crystal, system, theory, remark, energy of adsorption of the unreacted species (exothermic taken as negative) [eV], energy of reaction ΔE_r (reactants and products both separated) [eV], pre-desorption reaction energy E_rxn (vs. separated reactants) [eV], E_des of the gas-phase product [eV]
α-quartz SiO2(0001) with 9.7 geminal silanols per nm², "reaction O-H* + WF6 → O-WF5* + HF (first ligand exchange), 1.44 nm² cell", HSE06-D3(BJ)//r²SCAN+rVV10 with a ωB97M-V cluster correction, not checked against measurements, -0.33, 0.26, 0.48, -0.23